When a neutral Sc-on-La antisite in tetragonal LaPd6Sc [P4/mmm, #123] (periodic cell with 32 atoms) is calculated with optB86b-vdW, the density of electronic states g(E) within roughly 0.4 eV on either side of the Fermi level is 0.564 states/eV per atom.